{"formula": "pristine p(2×2)-reconstructed Ge(100) with buckled dimers", "case": "surface Ge atom (bonded to 3 Ge, and to N of the adsorbate; 0.5 Å below the adsorbate-free surface's top heavy atom) beside intact adsorbed trisilylamine, coverage = 0.78/nm2", "xc": "PBEsol ΔSCF on r2SCAN+rVV10 geometries", "remark": "its lab check passed, but had no case like this; a 3p hole stands in for the 3d one; at best metastable, as a reacted form is lower", "BE(Ge 3d5/2) relative to E_vac of the surface prior to adsorption (single-line experimental calibration) [eV]": 34.22, "ΔEB(Ge 3d5/2) relative to the substrate line [eV]": 0.40}